Compound  System  Method  Tantalum Bader net charge at a total defect charge of +2 [e]
cubic La$_{2}$O$_{3}$  Ta$_{\mathrm{La}}$, 24d Wyckoff site with 6 oxygen neighbors, average site–O distance 2.45 Å  r2SCAN meta-GGA  2.97